compound, symmetry, case, method, work function Φ [eV]
monoclinic ScTa2C3, "C2/m, monoclinic", (10-1)-oriented surface, r²SCAN, 3.61
monoclinic Ni7Ga3, "C2/m, monoclinic", (001)-oriented surface, r²SCAN, 4.44
orthorhombic ordered Hf1.5Ti0.5N, "Amm2, orthorhombic", (010)-oriented surface, r²SCAN, 3.61
A15 Mo3Sn, Pm-3n, (211) surface, GGA-PBEsol, 4.37
cubic ScTaRu2, "Fm-3m, cubic", (110)-oriented surface, r²SCAN, 4.27
cubic Ta3Rh, "Pm-3n, cubic", (321)-oriented surface, GGA-PBEsol, 4.09
orthorhombic CoIr, "Pmma, orthorhombic", (011)-oriented surface, r²SCAN, 5.09
cubic LiRu3Al4, "Im-3m, cubic", (211)-oriented surface, r²SCAN, 4.00
cubic Fe7InN2, "Fm-3m, cubic", (110)-oriented surface, r²SCAN, 4.26
MgFeIr, Imma, (211) surface, r²SCAN, 4.18
cubic Pt2CdSb, "Fm-3m, cubic", (331)-oriented surface, r2SCAN+rVV10, 4.63
hexagonal Ni4Si5, "P63/mmc, hexagonal", "(10-10)-oriented surface, no spin", r²SCAN, 4.86